First-principles data

Sn<sub>3</sub>Sb<sub>2</sub>Se<sub>3</sub>Te<sub>3</sub> (C2/m, no. 12) / r2SCAN meta-GGA / lattice parameter a: 13.68 Å / b-axis length: 6.037 Å / c lattice constant: 8.486 Å / calculated density: 6.125 g/cm3 / average nearest-neighbor distance: 2.945 Å / angle β between the conventional lattice vectors a and c: 109.3 degrees
Ni<sub>2</sub>Er<sub>5</sub>Sb (I4/mcm, no. 140) / DFT (PBE) / lattice parameter a: 7.552 Å / c lattice constant: 13.25 Å